Simulation summary

compound & symmetry & system & method & remark & result \\
\hline
an extra Al atom in borophosphosilicate glass with three B and two P to 14 Si & - & charge 0, mean over cells & DFT (r2SCAN) & the glass is a bond-switching model; charge or spin leaves the guest in some cells; a saddle is unconfirmed & Bader charge on the aluminum (Al) atom at the migration transition state 1.58 e; N↑ − N↓ at the saddle point of migration 1 μB; first-neighbor distance of Al at the saddle point for migration 1.90 Å; strain energy of the glass at the transition state of migration 6.25 eV \\
w-AlN & - & carbon-for-nitrogen substitution neighboring a germanium-for-aluminum substitution (C_N–Ge_Al), defect charge of 0 & DFT (r2SCAN) & - & average net Bader charge of 3 aluminum atoms at a distance of 2.4 Å from the defect centre 2.39 e; average net Bader charge of 3 nitrogen atoms at a distance of 2.4 Å from the defect centre -2.17 e; atoms-in-molecules (AIM) charge of one aluminum atom 2.9 Å from the defect's center 2.41 e; atoms-in-molecules (AIM) charge of one nitrogen atom 3.0 Å from the defect's center -2.41 e; average net Bader charge of 2 aluminum atoms at a distance of 3.3 Å from the defect centre 2.41 e; average net Bader charge of 2 nitrogen atoms at a distance of 3.3 Å from the defect centre -2.42 e \\
Ru & P63/mmc & Al migration by the vacancy mechanism, on Ru's site, paired with a vacancy of Ru & DFT (r2SCAN) & - & Q_Bader(Al), lowest-energy state 1.98 e; local magnetic moment on Al in the most stable configuration 0.0 μB; relaxation volume in the lowest-energy state -3.4 Å^3; nearest aluminum-ruthenium separation in the lowest-energy state 2.63 Å \\
Ge & Fd-3m & Al on Ge's site at the extrinsic stacking fault on (111), charge 0, with its carrier, as in a heavily doped crystal & r2SCAN (VASP) & - & Q_Bader(Al), site nearest the fault plane 1.8 e; distance from Al on the site closest to the fault plane to its nearest Ge neighbor 2.447 Å; off-center displacement of Al at the site closest to the fault plane 0.01 Å; QTAIM charge of Al at a site remote from the fault 1.8 e; shortest nearest-neighbour distance d(Al–Ge) at a site remote from the fault 2.453 Å; Al off-site displacement (far from the fault plane) 0.00 Å \\
an extra Al atom in hydrogenated amorphous silicon nitride (SiN:H) with 20% H & - & charge +2, mean over cells' lowest sites & DFT (r2SCAN) & the glass is a bond-switching model; charge or spin leaves the guest in some cells; the guest binds to a flaw of the glass in some cells & Bader partial charge of aluminum 2.20 e; spin moment of the whole cell (N↑ − N↓) 1 μB \\
bare α-Al2O3(0001) & - & surface Al atom (bonded to 3 O and H; 0.3 Å above the adsorbate-free surface's top heavy atom) beside intact adsorbed SiHMe3, coverage 0.73 per nm² & r2SCAN on r2SCAN+rVV10 geometries & at best metastable, as a reacted form is lower & Bader effective charge of aluminum in the ground state 2.45 e; QTAIM charge of Al in the presence of the core hole, including the hole's charge 2.86 e \\
single Al atom on S-deficient freestanding monolayer 1T-TiS₂, with a closest pair of S atoms removed from the top and bottom surfaces & - & where the atom settles on the sheet & r2SCAN+rVV10 & - & Bader partial charge of aluminum 1.28 e; minimum Al–S distance 2.42 Å \\
aluminum interstitial in amorphous Ta₅₀N₃₂O₁₈ & - & seeded in the largest open-volume sites and relaxed, site-averaged & DFT (r2SCAN) & a learned potential made the glass & Bader effective charge of Al at the easiest hop's saddle, positive for electron loss 2.21 e; Bader atomic volume of Al at the saddle point of the lowest-barrier jump 6.0 Å^3; Al magnetic moment at the saddle point of the easiest hop 0.0 μB; nearest-neighbor distance of Al at the saddle point of the lowest-barrier hop 1.77 Å \\
pristine RuAl(110) & - & surface Al atom (bonded to 6 Ru and 3 Al, and to C and W of the adsorbate; 0.1 Å below the adsorbate-free surface's top heavy atom) beside intact adsorbed W(CO)6, surface coverage 1.00 nm⁻² & r2SCAN on r2SCAN+rVV10 geometries & at best metastable, as a reacted form is lower & Bader effective charge of aluminum in the ground state 1.95 e; QTAIM charge of Al in the presence of the core hole, including the hole's charge 0.53 e \\
MoSi₂ (molybdenum silicide) & I4/mmm & aluminum diffusion by exchange with a vacancy, substitutional on the Si site, paired with V_Si & DFT (r2SCAN) & - & Q_Bader(Al), lowest-energy state 1.86 e; local magnetic moment on Al in the most stable configuration 0.0 μB; relaxation volume in the lowest-energy state -0.1 Å^3; nearest aluminum-silicon separation in the lowest-energy state 2.56 Å; nearest aluminum-molybdenum separation in the lowest-energy state 2.60 Å \\
single Al atom on freestanding 1T-HfSe₂ monolayer with one Se vacancy in the top Se layer & - & adsorption geometry, approach from the underside & r2SCAN+rVV10 & - & Bader partial charge of aluminum 0.89 e; minimum Al–Se distance 2.74 Å \\
GaAs (gallium arsenide) & F-43m & Al substituting for Ga at the (111) coherent twin boundary, rotational twin, charge state 0 & r2SCAN (VASP) & - & Q_Bader(Al), site nearest the fault plane 2.0 e; distance from Al on the site closest to the fault plane to its nearest As neighbor 2.455 Å; off-center displacement of Al at the site closest to the fault plane 0.00 Å; QTAIM charge of Al at a site remote from the fault 2.0 e; shortest nearest-neighbour distance d(Al–As) at a site remote from the fault 2.454 Å; Al off-site displacement (far from the fault plane) 0.00 Å \\
bare Al(111) & - & surface Al atom (bonded to 9 Al, and to W of the adsorbate; level with the adsorbate-free surface's top heavy atom; Al-Al 2.78 to 2.86 Å, Al-adsorbate W 3.11 Å) beside reacted WF6 (split into F5W (on Al) and F (on Al)), coverage 0.91 per nm² & r2SCAN on r2SCAN+rVV10 geometries & other products may be lower & Bader effective charge of aluminum in the ground state 0.01 e; QTAIM charge of Al in the presence of the core hole, including the hole's charge -1.42 e \\
TaN (tantalum nitride) & P-6m2 & aluminum-for-nitrogen substitution (Al_N) & DFT (r2SCAN) & - & partial charge on aluminum from Bader analysis 1.62 e; atomic magnetic moment of aluminum 0.0 μB; V_rel 13.8 Å^3; minimum Al-Ta distance 2.36 Å; minimum Al-N distance 2.94 Å \\
Al on Ta's site in amorphous TaN & - & mean over sites & DFT (r2SCAN) & a learned potential made the glass & Bader partial charge of aluminum 2.25 e; Bader region volume of the Al atom 4.9 Å^3; local moment on the Al atom 0.0 μB; shortest interatomic distance from Al 1.90 Å \\
an extra Al atom in hydrogenated amorphous silicon carbonitride (SiCN:H) with 21% H & - & charge +2, mean over cells' lowest sites & DFT (r2SCAN) & the glass is a bond-switching model; the guest binds to a flaw of the glass in some cells; charge or spin leaves the guest in some cells & Bader partial charge of aluminum 2.46 e; spin moment of the whole cell (N↑ − N↓) 1 μB \\